First-principles data

At the r2SCAN level, a Ga atom (neighbours O at 1.81, 1.82, 1.86 and 1.92 Å; nearest metal Ga at 2.76 Å; 2.17 Å from the defect) at an O vacancy (charge +2; the missing O was bonded to 1 In and 2 Ga; nearest metals Ga at 2.2 Å, In at 2.3 Å, Ga at 2.7 Å, Ga at 2.9 Å and Ga at 3.3 Å) in amorphous In-Ga oxide (In:Ga = 1:5) (remark: not checked against measurements; a learned potential made the glass; without the cell's charged background, about 0.2 eV higher per unit of positive charge; with the core hole its sign may differ) shows a Ga 1s BE shift (initial state only) vs. mean Ga BE of the defect-free film of 0.63 eV and an initial-state Ga 1s core-level shift (CLS) from the same atom's binding energy in the pristine structure of 0.69 eV.